Simulation summary

| crystal | symmetry | system | experimental value | theory | remark | result |
|---|---|---|---|---|---|---|
| Th2C | #227 | - | - | r²SCAN | - | net magnetization 0.19 μB per atom |
| PbFCl-type PbIF | - | - | - | HSE06+D3 | - | computed Eg^dir 2.48 eV; crystal density 7.73 g/cc |
| α-WSi2 | - | - | resistivity 70 μΩ cm | GGA-PBEsol | - | bulk resistivity at room temperature 10.7 micro-ohm cm |
| CsLiWO4 | #173 | - | - | r²SCAN | - | net magnetization 0.00 μB per atom |
| Li2AgGa | #216 | - | - | GGA-PBEsol | - | bulk resistivity at room temperature 7.8 micro-ohm cm |
| La2RhPtP2 | P-6m2 | - | - | r²SCAN | - | crystal density 8.38 g/cc; energy relative to competing phases 16 meV per atom; DOS(EF) 0.31 per eV per atom |
| B3AsSe6 | R-3 | - | - | r²SCAN | - | computed Kane energy parameter of the lowest vertical band-to-band transition 0.00 eV |
| Cs2SnF6 | #164 | - | - | r²SCAN with independent particles and HSE06's gap | - | ε∞ (IPA) 2.22; Vd 88.0; polarization anisotropy of the absorption onset 0.15 eV; abs. coeff. (589 nm) 0.00 per μm |
| CsZnNbTe4 | I-4 | - | - | r²SCAN | - | V/N 38.8 Å³/atom |
| MgAl3Te4I | #164 | - | - | r²SCAN+rVV10 | - | enthalpy of formation -0.65 eV atom⁻¹ |
| ZnAl2GeN4 | #121 | element: Ge | - | r²SCAN+rVV10, harmonic | - | RMS displacement of Ge along one axis at 298 K (r2SCAN+rVV10) 0.053 angstrom |
| OF2 | #62 | - | - | rev-vdW-DF2 | - | enthalpy of formation -0.04 eV atom⁻¹ |
| CaPt2Ga7 | #139 | - | - | r²SCAN, from the optical spectrum | - | free-carrier plasma energy 5.73 eV |
| Pb2SnF6 | #14 | - | - | r²SCAN+rVV10 | without LO-TO splitting | highest optical phonon frequency at Γ 440 cm-1 |
| BaGaH5 | #176 | - | - | r²SCAN | - | V/N 12.9 Å³/atom |
| Pd2Pt | #71 | - | - | GGA-PBEsol | - | net magnetization 0.00 μB per atom |
| PaTaTc2 | #225 | - | - | r²SCAN | - | crystal density 14.08 g/cc; energy relative to competing phases 207 meV per atom; E_coh per atom 6.96 eV atom⁻¹; DOS(EF) 0.76 per eV per atom |
| LiPt3Zn2H | P4/mmm | - | - | r²SCAN | - | enthalpy of formation -0.57 eV atom⁻¹ |
| LiPdSb | F-43m | - | - | r²SCAN | - | solar-weighted absorptance of a planar surface 19 %; localised surface plasmon Q factor (−ε1/ε2) for 633 nm light 5.42; 633 nm reflectivity 91 %; daylight transmittance at a film thickness of 10 nm 69 % |
| YCoIn5 | #123 | - | - | r²SCAN | - | smallest principal plasma frequency 3.45 eV; maximum plasma frequency over all directions 4.77 eV; rms group velocity of electrons at the Fermi energy 7.24 10⁵ m/s; ρλ figure of merit 19.2 10⁻¹⁶ Ω m²; ρ0λ along the optimal transport axis 16.5 10⁻¹⁶ Ω m²; worst-axis ρλ product 29.1 10⁻¹⁶ Ω m² |
| BiI2Br | #12 | - | - | r²SCAN+rVV10 | - | crystal density 5.69 g/cc; energy relative to competing phases 33 meV per atom; E_coh per atom 2.31 eV atom⁻¹ |
| Zr3IrPt2Ga3 | P-62m | - | - | r²SCAN | - | enthalpy of formation -1.03 eV atom⁻¹ |
| ThTe | #187 | - | - | r²SCAN, from the Fermi surface | - | mean plasma frequency 1.46 eV |
| AuI | #187 | - | AuI (P42/ncm): formation enthalpy 0 eV/atom (298 K) | r²SCAN | - | enthalpy of formation 0.13 eV atom⁻¹ |
| RbAsSe2 | #12 | - | - | HSE06 | - | enthalpy of formation -0.62 eV atom⁻¹ |
| YNi4B | #191 | - | - | r²SCAN | - | crystal density 7.62 g/cc; energy relative to competing phases -31 meV per atom; E_coh per atom 5.28 eV atom⁻¹; DOS(EF) 0.38 per eV per atom |
| NaNbSiO5 | #9 | - | - | r²SCAN | - | enthalpy of formation -2.86 eV atom⁻¹ |
| SeO2 | #40 | - | SeO2 (downeyite, P42/mbc): density 4.161 g/cm³ (X-ray) | r²SCAN+D4 | - | crystal density 4.34 g/cc |
| BaI2·H2O | Pnma | - | - | r²SCAN+rVV10 | - | crystal density 4.62 g/cc; energy relative to competing phases -14 meV per atom; E_coh per atom 3.73 eV atom⁻¹ |
| Rb2LiCrF6 | #225 | - | - | r²SCAN+U | - | enthalpy of formation -3.15 eV atom⁻¹ |
| Lu3Ni2Ir4B3 | C2 | - | - | r²SCAN | - | enthalpy of formation -0.74 eV atom⁻¹ |
| ZrSnO4 | #29 | - | - | r²SCAN | - | crystal density 6.22 g/cc; E_coh per atom 6.16 eV atom⁻¹ |